Relaxed structures from a DFT study of interstitial H near the interface of SiO2 on Si0.75Ge0.25(110) strained to Si

They can include metastable forms and reference structures, such as a clean host or a free molecule. Learned potentials proposed many of the starting structures, and made any amorphous part.

A periodic cell (Ge48H13O146Si256, charge -1), relaxed in HSE06:
463
Lattice="10.8886 11.5491 0 -10.8886 11.5491 0 -0.1192 0.8476 31.2664" pbc="T T T"
Si 1.498 4.098 0.566
Si -2.922 6.086 0.633
Si 1.496 11.877 0.636
Si 1.516 15.656 0.558
Si 2.853 6.041 0.693
Si 1.463 7.909 0.667
Si -8.158 9.886 0.733
Si 2.728 9.888 0.719
Si -9.398 11.869 0.652
Si -2.962 13.727 0.688
Si 7.935 13.723 0.651
Si -2.926 17.645 0.657
Si 2.871 17.597 0.684
Si 1.469 19.456 0.669
Si -4.177 8.042 0.846
Si 8.062 9.944 0.811
Si -2.828 9.95 0.813
Si -8.007 13.756 0.816
Si 2.902 13.759 0.787
Si 6.686 15.694 0.849
Si 6.699 8.046 0.862
Si -4.265 11.781 0.886
Si 6.628 11.779 0.864
Si -4.207 15.701 0.87
Si -0.004 0.306 2.521
Si -1.393 2.208 2.468
Si 0.011 4.129 2.467
Si -1.398 6.031 2.469
Si 0.003 11.859 2.514
Si -1.385 13.761 2.481
Si 0.023 15.681 2.463
Si -1.391 17.58 2.477
Ge 0.013 7.958 2.58
Si -1.35 9.933 2.619
Ge 0.017 19.507 2.583
Si -1.353 21.477 2.62
Si 4.021 6.053 2.724
Si -6.898 9.906 2.715
Si 3.989 9.912 2.701
Si 4.034 17.601 2.717
Ge -5.489 7.999 2.802
Ge 5.388 8.001 2.812
Si -5.549 11.801 2.807
Si 5.348 11.802 2.792
Si -6.842 13.736 2.814
Si 4.052 13.734 2.795
Ge -5.491 15.683 2.836
Ge 5.408 15.678 2.824
Si 1.283 4.167 4.494
Si -2.685 6.048 4.497
Si -9.652 11.821 4.549
Si 1.238 11.823 4.543
Si -2.726 13.749 4.476
Si 8.163 13.746 4.469
Si 1.291 15.716 4.49
Si -2.683 17.597 4.5
Si 2.666 6.052 4.611
Si 1.3 7.948 4.616
Ge -2.699 9.91 4.604
Ge 2.645 9.907 4.637
Ge 8.188 9.908 4.604
Si -4.099 11.844 4.627
Si 6.789 11.842 4.619
Ge 2.615 13.752 4.649
Si 2.675 17.601 4.606
Si 1.304 19.494 4.62
Si -4.058 7.949 4.678
Si 6.83 7.947 4.679
Ge -8.242 9.905 4.652
Ge -8.281 13.753 4.662
Si -4.026 15.685 4.674
Si 6.864 15.683 4.669
Si -0.033 0.243 6.512
Ge -1.418 2.169 6.478
Ge -0.017 4.153 6.498
Si 4.086 6.045 6.503
Si -1.388 6.091 6.464
Si 4.093 9.9 6.549
Si -0.033 11.793 6.507
Ge -1.416 13.719 6.482
Ge -0.012 15.702 6.494
Si -1.383 17.639 6.462
Si 4.089 17.593 6.505
Si -5.448 7.973 6.574
Si -0.024 7.981 6.551
Si 5.44 7.972 6.573
Si -6.796 9.9 6.57
Si -1.371 9.891 6.581
Si -5.423 11.808 6.567
Si 5.469 11.807 6.56
Ge -6.806 13.758 6.599
Ge 4.085 13.756 6.589
Si -5.414 15.697 6.562
Si 5.477 15.696 6.56
Si -0.02 19.529 6.554
Si -1.368 21.438 6.578
Ge -2.759 6.061 8.421
Ge -2.754 17.611 8.416
Si 1.342 4.108 8.481
Ge 2.724 6.052 8.47
Si -4.131 8.007 8.524
Si 1.345 7.998 8.469
Si 6.763 8.008 8.518
Si -8.142 9.873 8.502
Si -2.735 9.898 8.497
Si 2.749 9.872 8.474
Si 8.158 9.899 8.491
Ge -9.536 11.816 8.471
Si -4.086 11.815 8.491
Ge 1.356 11.815 8.461
Si 6.804 11.814 8.485
Si -2.756 13.74 8.466
Si 8.134 13.738 8.463
Si -8.181 13.77 8.536
Si 2.712 13.768 8.528
Si 6.781 15.65 8.494
Si -4.105 15.652 8.491
Si 1.346 15.654 8.475
Ge 2.727 17.6 8.474
Si 1.347 19.546 8.476
Si -1.393 2.185 10.386
Si -0.002 4.08 10.407
Ge -1.334 6.059 10.395
Si 4.097 6.092 10.416
Si 0.029 8.018 10.424
Si -1.364 9.899 10.409
Si 4.056 9.86 10.422
Si -10.916 11.817 10.433
Ge -5.475 11.811 10.442
Si -0.024 11.819 10.425
Ge 5.429 11.811 10.444
Si -1.387 13.735 10.383
Si 0.005 15.63 10.402
Ge -1.328 17.609 10.386
Si 4.089 17.634 10.43
Si 0.031 19.571 10.43
Si -1.367 21.447 10.406
Si -5.447 7.983 10.475
Si 5.451 7.987 10.469
Si -6.841 9.856 10.465
Si -6.867 13.75 10.463
Si 4.028 13.74 10.453
Ge -5.463 15.673 10.452
Ge 5.424 15.668 10.459
Si 1.346 4.109 12.336
Ge 2.701 6.069 12.336
Si -9.528 11.799 12.346
Si 1.374 11.798 12.327
Si -2.746 13.738 12.306
Si 8.145 13.73 12.312
Si 1.357 15.634 12.328
Ge -2.751 6.04 12.376
Si -4.134 7.986 12.431
Si 1.329 8.021 12.388
Si 6.759 7.993 12.431
Si -8.166 9.897 12.408
Ge -2.717 9.893 12.383
Si 2.736 9.895 12.353
Ge 8.173 9.903 12.377
Si -4.102 11.831 12.396
Si 6.776 11.829 12.421
Si -8.2 13.733 12.387
Si 2.713 13.725 12.386
Si -4.092 15.64 12.399
Si 6.79 15.629 12.412
Ge -2.738 17.6 12.367
Ge 2.692 17.617 12.357
Si 1.318 19.574 12.407
Ge -1.325 2.23 14.219
Ge -1.34 13.756 14.221
Si 0.042 4.159 14.276
Si -1.352 6.05 14.294
Ge 4.128 6.066 14.315
Si -0.023 7.957 14.325
Si 4.051 9.935 14.303
Si -5.459 11.815 14.317
Ge 0.035 11.769 14.307
Si -6.821 13.712 14.293
Si 4.106 13.688 14.284
Si -5.45 15.61 14.314
Si 5.447 15.609 14.34
Si 0.055 15.682 14.266
Si -1.295 17.589 14.254
Ge 4.121 17.608 14.341
Si -0.029 19.546 14.347
Ge 0.024 23.322 14.32
Si -5.445 8.033 14.394
Si 5.447 8.036 14.394
Si -6.848 9.911 14.382
Si -1.382 9.852 14.365
Si 5.499 11.819 14.392
Si -1.424 21.426 14.383
Si 1.475 4.099 16.148
Si 1.493 15.624 16.131
Ge -2.737 17.576 16.12
Ge -2.79 6.06 16.2
Si 2.648 9.885 16.212
Si 8.008 10.035 16.224
Si -4.105 11.811 16.236
Si -8.111 13.704 16.242
Ge -2.655 13.723 16.244
Si 2.823 13.694 16.234
Ge 8.239 13.687 16.212
Si -4.095 15.623 16.218
Si 2.754 6.025 16.251
Ge 1.284 7.935 16.342
Si 6.818 7.987 16.336
Si -2.771 9.906 16.266
Si -9.538 11.836 16.316
Si 1.373 11.849 16.284
Si 6.809 15.604 16.25
Si 2.728 17.581 16.268
Si -4.174 8.022 16.389
Si -8.183 9.914 16.361
Ge 1.284 19.52 16.371
H 5.407 10.019 16.536
Si 6.604 11.927 16.491
Si 4.456 9.85 17.685
Si 0.207 15.762 18.038
Si -1.355 17.493 18.016
Si -1.19 2.352 18.125
Si 0.214 4.231 18.075
Si -1.351 5.963 18.069
Si -1.184 13.883 18.148
Si -1.557 21.591 18.128
Si 4.109 5.91 18.157
Si -1.425 10.003 18.18
Si -5.422 11.757 18.182
Si 0.035 11.846 18.233
Si -6.747 13.69 18.169
Si -5.39 15.588 18.177
Si 5.482 15.574 18.196
Si 4.068 17.469 18.185
Si -0.291 19.571 18.247
Si -0.038 23.377 18.245
Si 5.435 7.795 18.282
Si -0.194 8 18.28
Si 4.008 13.748 18.277
Si -5.606 7.911 18.35
Si -6.888 9.947 18.359
Si 4.61 11.646 19.154
H 2.931 14.197 19.219
O -2.285 5.495 19.349
O 8.645 14.291 19.336
O -2.291 17.031 19.301
O 8.335 10.261 19.431
H -7.647 13.715 19.36
O -2.203 14.285 19.382
O 1.057 4.441 19.495
O -4.449 11.71 19.512
O 1.014 15.917 19.48
O 3.252 5.888 19.557
O -2.319 10.139 19.564
O -10.018 11.6 19.602
O 1.008 11.703 19.552
O -4.469 15.595 19.555
O 6.401 15.626 19.573
O 3.164 17.445 19.561
O -7.755 10.278 19.738
O -4.804 7.675 19.792
O 6.1 7.655 19.801
Si -2.909 4.104 19.9
O 6.067 11.647 19.882
Si -2.895 15.655 19.903
O 3.505 11.304 20.335
Si 1.992 5.39 20.417
Si -3.448 10.866 20.449
Si 1.923 16.879 20.412
Si 0.653 8.149 20.462
Si 7.314 10.851 20.517
Si 0.287 19.488 20.505
O 1.746 9.359 20.568
Si -9.111 10.662 20.554
Si 1.958 10.965 20.634
O 1.234 6.71 20.958
O 1.072 18.135 20.961
O 1.075 20.824 20.975
H -1.011 19.496 21.207
Si 6.117 8.132 21.337
Si -4.778 8.198 21.312
O -4.212 9.711 21.285
H -0.471 8.473 21.368
O 6.77 9.602 21.385
O -2.589 4.087 21.461
O -2.817 11.909 21.508
O 8.056 11.886 21.517
O -2.593 15.689 21.467
O 2.476 4.551 21.7
O 2.449 16.044 21.681
O -8.928 11.47 21.935
O -6.252 8.246 21.996
O 4.63 8.212 21.993
O 1.549 11.502 22.101
O -3.911 7.222 22.29
O -3.946 18.689 22.34
O 4.898 15.458 22.548
O 2.985 13.616 22.593
O -7.83 13.669 22.569
O -5.962 15.523 22.57
Si -7.557 15.249 22.739
Si 3.301 15.197 22.729
Si -2.184 4.599 22.911
Si -2.185 16.158 22.932
O -1.715 6.159 22.964
Si -3.199 12.383 23.001
Si 7.69 12.376 23.01
O -4.291 13.563 23.008
O 6.605 13.559 23.029
O -1.714 17.711 23.029
Si -8.828 12.537 23.139
Si 1.966 12.548 23.255
O -0.965 3.721 23.476
Si -2.787 7.269 23.47
O -0.973 15.277 23.499
Si -2.816 18.8 23.511
O 0.684 1.694 23.621
Si 4.434 8.339 23.594
Si -6.436 8.354 23.599
O -2.466 8.86 23.649
Si -4.825 14.964 23.588
Si 6.055 14.964 23.578
O -2.497 20.39 23.67
O -3.569 4.411 23.754
O -3.878 11.156 23.769
O 7.007 11.159 23.789
O -1.872 12.822 23.782
O 9.024 12.811 23.781
O 0.691 13.322 23.849
O -3.554 15.942 23.788
O -7.659 9.316 23.976
O 3.191 9.287 23.955
Si -0.697 2.288 24.179
O 4.097 6.876 24.22
O -5.055 8.91 24.249
O 4.092 18.437 24.204
O 2.927 4.048 24.278
O 5.798 8.924 24.252
Si -0.748 13.867 24.253
O 2.92 15.589 24.263
Si -3.652 9.708 24.398
Si 7.21 9.704 24.405
O -8.224 11.8 24.454
O 2.655 11.764 24.495
H 0.386 9.158 24.804
H 0.416 20.736 24.755
O 0.802 21.607 24.833
O 0.784 10.024 24.879
O -3.034 6.839 25.034
Si 2.38 10.244 24.979
Si -8.493 10.286 24.965
O -5.553 14.817 25.036
O 5.336 14.848 25.034
O -3.076 18.387 25.075
Si 3.886 15.36 25.548
Si -6.993 15.346 25.558
Si 3.587 18.262 25.736
O -0.772 2.528 25.789
Si 3.614 6.698 25.757
O -0.879 14.089 25.85
O 2.014 6.959 25.881
O 1.985 18.518 25.851
O -3.281 9.934 25.953
O 7.579 9.918 25.963
O -0.588 7.141 26.136
O -0.614 18.708 26.148
O -1.821 4.876 26.338
O 4.012 5.231 26.305
Si -2.07 6.47 26.282
O 3.983 16.798 26.29
Si -2.097 18.043 26.317
O -1.855 16.452 26.399
O -8.006 10.046 26.497
O 2.889 9.996 26.5
H -4.213 12.264 26.464
H 6.657 12.253 26.477
O -7.62 14.237 26.533
O 3.266 14.251 26.527
O 4.388 7.829 26.597
O -6.537 7.851 26.576
Si 0.796 18.593 26.94
Si -1.42 3.438 26.959
Si 0.81 7.042 26.952
Si -4.106 10.898 26.975
Si 6.772 10.889 26.991
Si -1.475 15.013 27.021
O -5.561 10.269 27.173
O 5.319 10.263 27.22
Si -6.809 9.284 27.274
Si 4.087 9.258 27.293
O -2.752 7.035 27.63
O 8.14 14.355 27.646
O -2.798 14.371 27.697
O -2.765 18.622 27.665
O -9.495 12.863 27.822
O 1.386 12.868 27.811
O 0.883 5.782 27.929
O 0.996 8.322 27.901
O 0.874 17.317 27.898
O 1.01 19.86 27.903
Si -8.225 13.844 27.962
Si 2.656 13.848 27.952
O -0.397 3.599 28.204
O -0.429 15.156 28.248
O -3.393 10.9 28.423
O 7.506 10.897 28.428
O -1.01 12.045 28.568
O 9.889 12.038 28.577
O 2.184 3.646 28.717
O -1.204 9.45 28.741
O 2.169 15.193 28.714
O -1.19 20.992 28.733
Si 0.8 4.469 28.837
O -7.016 8.901 28.836
O 3.752 13.065 28.848
Si 0.791 16.026 28.837
O -3.506 4.963 28.933
O 3.853 8.876 28.852
O -7.131 13.062 28.863
Si -3.461 6.559 28.994
Si -10.328 12.127 28.988
Si 0.551 12.136 28.978
Si 7.463 14.917 29.007
O -3.49 16.537 28.98
Si -3.462 18.132 29.028
O -4.965 7.155 29.082
Si 0.358 9.2 29.076
O 1.118 10.628 29.141
Si -1.955 10.838 29.101
Si 8.945 10.826 29.102
O 5.942 14.405 29.097
O -4.98 14.457 29.144
Si -3.453 14.942 29.059
O -4.973 18.705 29.113
Si 0.37 20.741 29.076
O 1.13 22.169 29.145
Si -6.118 8.002 29.847
Si 4.756 7.994 29.87
Si 4.805 13.635 29.93
Si -6.098 13.645 29.958
O -2.575 6.989 30.294
O 8.314 14.484 30.327
O -2.574 18.571 30.322
O 0.556 4.85 30.389
O -10.208 12.875 30.418
O 0.675 12.884 30.409
O -2.593 14.486 30.363
O 0.568 16.431 30.385
O 0.487 8.531 30.537
O 0.496 20.075 30.538
O 3.773 6.986 30.67
O -2.061 10.939 30.702
O 8.839 10.914 30.704
O 3.782 18.552 30.653
H 3.55 10.756 30.844
O -5.371 12.489 30.816
O 5.515 12.477 30.801
O -5.369 9.006 30.863
O 5.498 9.004 30.885
H -7.33 10.76 30.863
O 3.993 14.617 30.923
O -6.921 14.613 30.95
H -5.3 16.579 31.02
H 5.59 16.581 31.001
